Computed values

pristine Rh(111), surface Rh atom (bonded to 9 Rh, and to Cl and Ti of the adsorbate; 0.1 Å above the adsorbate-free surface's top heavy atom; one of 2 alike) beside the adsorbed product of the step TiCl3* → TiCl2* + Cl* (earlier: TiCl4 dissociates at its bond to Cl), surface coverage 1.01 nm⁻² by r2SCAN ΔSCF on r2SCAN+rVV10 geometries (remark: its lab check passed, but had no case like this; the product may have lower forms) → core-level Rh 3d5/2 binding energy (from the Fermi level, calibrated to one measured line) 306.94 eV, core-level Rh 3d5/2 binding-energy shift (relative to the substrate's own line) -0.28 eV, initial-state part of the Rh 3d5/2 shift (relative to the substrate's own line) -0.34 eV, final-state (screening) part of the Rh 3d5/2 shift (relative to the substrate's own line) 0.06 eV